r2SCAN meta-GGA predicts that ZnGeN2 (Ima2) (at 15 GPa) has a longest Zn–neighbour distance in the first coordination sphere of 2.070 Å and a relative change in volume ΔV/V0 of -16.69 %.